Simulation summary

Formula	System	Theory	Remark	Reaction energy relative to the separated reactants, product at the best site found [eV]
bare TiN(100)	reaction H2O → OH* + H* (dissociative adsorption), 1.16 nm² cell	rev-vdW-DF2//r2SCAN+rVV10	not checked against measurements	-0.79